First-principles data

Cu8Be15PdGa8Te32 [P-4, #81] | HSEsol | formation energy from the elements -0.42 eV per atom
Ag2CdSiTeSe3 [Cm, #8] | hybrid DFT (HSE06) | formation energy from the elements -0.41 eV per atom
SrPd2Zn9 [I41/amd] | DFT (r2SCAN) | formation energy from the elements -0.36 eV per atom
AgGaOS [P21/c, #14] | DFT (r2SCAN) | formation energy from the elements -1.01 eV per atom
CaZn2N2 [P-3m1, #164] | DFT (r2SCAN) | formation energy from the elements -0.55 eV per atom
Hf5Pb3 [P63/mcm, #193] | DFT (r2SCAN) | formation energy from the elements -0.12 eV per atom
L12 Fe3Pt | DFT (r2SCAN) | formation energy from the elements -0.15 eV per atom
In3SeS3 [I-43m] | DFT (r2SCAN) | formation energy from the elements -0.67 eV per atom
ThUC2 [R-3m] | DFT (r2SCAN) | formation energy from the elements -0.36 eV per atom
Ba3Tl2 [I4/mmm, #139] | rev-vdW-DF2 | formation energy from the elements -0.39 eV per atom
Sr2SiO4 (distrontium silicate) [Pnma, #62] | hybrid DFT (HSE06) | formation energy from the elements -3.10 eV per atom [experimental value: formation enthalpy = -2305 kJ/mol (orthorhombic, 298 K)]
YTi15S32 [R-3m, #166] | r2SCANh | formation energy from the elements -1.53 eV per atom
ScPdAg2 [I4/mmm, #139] | DFT (r2SCAN) | formation energy from the elements -0.46 eV per atom
periclase (magnesium monoxide) | DFT (r2SCAN) | formation energy from the elements -2.96 eV per atom [experimental value: formation enthalpy = -597.98 kJ/mol (298 K)]
In2Se3 [Cm], no spin | r2SCAN+rVV10 | formation energy from the elements -0.67 eV per atom [experimental value: In2Se3 (SOL-A): formation enthalpy = -78 kcal/mol (298 K)]
Zr9O2N4 [P-3c1, #165] | DFT (r2SCAN) | formation energy from the elements -1.83 eV per atom
SrCo2O4 [Pmmn] | DFT (r2SCAN) | formation energy from the elements -1.89 eV per atom
MgS (magnesium monosulfide) [F-43m, #216] | hybrid DFT (HSE06) | formation energy from the elements -1.57 eV per atom [experimental value: MgS (Fm-3m): formation enthalpy = -346 kJ/mol, or -1.793 eV/atom (298.15 K)]
CaZrP2 [I41/amd, #141] | DFT (r2SCAN) | formation energy from the elements -1.41 eV per atom
Ba3Pd2Cu [Pnma, #62] | r2SCAN+rVV10 | formation energy from the elements -0.38 eV per atom
Nb3Ge (triniobium germanide) [P42/n, #86] | DFT (r2SCAN) | formation energy from the elements -0.38 eV per atom
Cs24Cr7NbO28 [P1] | hybrid DFT (HSE06) | formation energy from the elements -1.74 eV per atom
Sr3Ga2O6 [P1, #1] | DFT (r2SCAN) | formation energy from the elements -2.63 eV per atom
tavorite-type LiMn(PO4)F | r2SCAN+U | formation energy from the elements -2.54 eV per atom
Ni5Cu6 [C2/m, #12] | DFT (r2SCAN) | formation energy from the elements 0.05 eV per atom
Zr48Si15As [P1] | DFT (r2SCAN) | formation energy from the elements -0.61 eV per atom
PbSbO2I [I4mm, #107] | HSE06+D3 | formation energy from the elements -1.07 eV per atom
NaCa4B3N6 [Im-3m, #229] | DFT (r2SCAN) | formation energy from the elements -1.29 eV per atom
TmCo6Si4 [P-6m2, #187] | DFT (r2SCAN) | formation energy from the elements -0.53 eV per atom
CuGa3As2Se2 [P-4m2, #115] | DFT (r2SCAN) | formation energy from the elements -0.51 eV per atom
Tm3Al4 [Immm, #71] | DFT (r2SCAN) | formation energy from the elements -0.48 eV per atom
LiGe2Te3 [Pnma, #62] | r2SCAN+rVV10 | formation energy from the elements -0.30 eV per atom